Relaxed structures from a DFT study of the aqueous cleavage of the Si-N bond of SiF3-NHSiH3 (a cluster model of silicon nitride) by water; 4 further explicit waters

They can include metastable forms and fragments. Learned potentials proposed many of the starting structures.

The reactants' complex (3 F, 14 H, 1 N, 5 O and 2 Si atoms, singlet), relaxed in B3LYP-D4 in a continuum of water:
25
pbc="F F F"
F -1.994 0.555 3.185
Si -0.723 0.056 2.342
F 0.492 0.37 3.329
F -0.902 -1.53 2.323
N -0.768 0.846 0.874
Si -1.82 2.092 0.247
O 0.634 -2.962 -0.406
O 0.219 0.827 -2.408
O -1.164 -1.444 -1.778
O 1.558 -0.898 1.072
O 2.427 0.912 -0.788
H -0.038 0.553 0.223
H -1 3.187 -0.322
H -2.644 2.602 1.364
H -2.707 1.56 -0.816
H 1.298 -1.708 0.558
H -0.027 -2.451 -0.942
H 1.044 0.882 -1.863
H 1.261 -3.32 -1.052
H -1.851 -1.177 -1.149
H -0.684 -0.606 -2.002
H 0.522 0.815 -3.329
H 2.172 -1.205 1.755
H 2.491 1.773 -0.349
H 2.204 0.272 -0.067

The products' complex (3 F, 14 H, 1 N, 5 O and 2 Si atoms, singlet), relaxed in B3LYP-D4 in a continuum of water:
25
pbc="F F F"
F -1.411 -0.989 -2.12
Si -2.065 0.14 -1.01
F -3.355 0.343 -2.005
F -2.742 1.243 0.09
N 1.652 -0.264 -0.965
Si 1.537 -2.065 -1.226
O -0.718 1.093 -1.243
O 0.096 2.877 0.672
O 1.419 0.652 1.675
O -0.803 -0.623 2.529
O -2.151 -1.046 0.178
H 2.436 0.165 -1.474
H 0.441 -2.532 -0.361
H 2.844 -2.606 -0.804
H 1.289 -2.274 -2.662
H -1.341 -0.759 1.712
H -0.572 1.83 -0.603
H 0.714 3.539 0.328
H 0.664 2.187 1.09
H 1.763 -0.007 0.047
H 2.095 0.657 2.369
H -1.348 -0.059 3.099
H 0.635 0.17 2.054
H 0.773 0.249 -1.248
H -1.852 -1.918 -0.121

An intermediate (3 F, 14 H, 1 N, 5 O and 2 Si atoms, singlet), relaxed in B3LYP-D4 in a continuum of water:
25
pbc="F F F"
F -2.662 -0.284 1.849
Si -1.77 -0.47 0.453
F -2.737 -1.696 -0.037
F -2.152 1.041 -0.034
N -0.889 -0.665 -1.306
Si -0.436 -2.33 -1.859
O 1.994 -1.102 0.124
O 1.408 1.157 -1.228
O 0.533 1.347 2.845
O 0.804 2.993 0.669
O -0.385 -0.759 1.278
H -0.075 -0.019 -1.346
H -0.161 -3.158 -0.671
H -1.59 -2.846 -2.62
H 0.758 -2.213 -2.721
H 2.69 -1.042 0.796
H 0.491 -0.927 0.832
H 2.022 -0.247 -0.37
H 1.865 1.576 -1.972
H 0.151 0.553 2.407
H 0.67 2.455 1.489
H 1.2 1.882 -0.581
H -0.055 3.41 0.498
H -0.129 1.618 3.5
H -1.544 -0.273 -1.994

An intermediate (3 F, 14 H, 1 N, 5 O and 2 Si atoms, singlet), relaxed in B3LYP-D4 in a continuum of water:
25
pbc="F F F"
F -3.348 -0.539 0.621
Si -1.819 -0.244 0.116
F -2.362 1.072 -0.79
F -1.243 -1.452 1.156
N -1.108 -1.011 -1.253
Si -0.38 -2.591 -1.297
O 2.713 -0.357 0.571
O 1.324 0.888 -1.447
O 1 0.258 2.526
O -0.928 0.893 1.088
O -0.009 3.041 -0.064
H -1.381 -0.63 -2.159
H 0.869 -2.639 -0.498
H -1.281 -3.669 -0.815
H -0.043 -2.865 -2.717
H 2.258 0.095 -0.186
H 2.652 -1.302 0.364
H 0.959 1.71 -1.06
H 0.558 0.281 -1.484
H 0.832 -0.518 3.085
H 1.687 -0.028 1.857
H -0.674 1.782 0.679
H -0.146 0.578 1.734
H -0.626 3.615 -0.546
H 0.496 3.633 0.518

An intermediate (3 F, 14 H, 1 N, 5 O and 2 Si atoms, singlet), relaxed in B3LYP-D4 in a continuum of water:
25
pbc="F F F"
F 1.974 -1.306 1.852
Si 1.511 0.089 0.962
F 2.981 0.758 1.264
F 1.071 1.516 0.105
N 1.274 -0.893 -0.455
Si 1.952 -2.483 -0.688
O -2.491 0.92 -0.63
O -0.574 1.973 -1.986
O 0.304 0.437 2.075
O -2 1.766 1.721
O -1.585 -1.469 -0.414
H -1.762 -2.029 -1.186
H 1.761 -2.816 -2.124
H 3.403 -2.563 -0.385
H 1.244 -3.502 0.123
H -1.797 1.383 -1.225
H -2.344 1.307 0.32
H -0.656 2.922 -2.167
H 0.115 1.893 -1.289
H 1.141 -0.367 -1.32
H 0.227 -0.211 2.791
H -1.117 1.338 1.888
H -1.841 2.723 1.756
H -2.186 -0.061 -0.575
H -0.606 -1.323 -0.414
